First-principles data

SiO2 (amorphous, surface OH: 4.1 nm⁻²), loss peak (mostly the antisymmetric Si-O stretch of O bonded to two Si) in the infrared difference spectrum (after less before, reacting groups only, field normal to the surface, 20 cm-1 line width) of the step O-SiHCl2* + H2O → O-SiHCl(OH)* + HCl (earlier: SiHCl3 binds at O-H and loses Cl as HCl), A_cell = 1.5 nm² | r²SCAN+rVV10 (remark: not checked against measurements; one small patch, and a learned potential made the glass; the product may have lower forms) | infrared intensity lost (per cell, as that of one line of the same height): 260 km/mol
Si(111) with 100% of its topmost atoms present as Si–H (one H each), loss peak (mostly the Si-H stretch of SiH bonded to three Si) in the infrared difference spectrum (after less before, reacting groups only, field normal to the surface, 20 cm-1 line width) of the step Si-H* + MoO2Cl2 → Si-MoO2Cl* + HCl, A_cell = 1.2 nm² | r²SCAN+rVV10 (remark: not checked against measurements; this method's intensities are noisy on Si and Ge, and weak ones by twofold or more; the product may have lower forms) | infrared intensity lost (per cell, as that of one line of the same height): 63 km/mol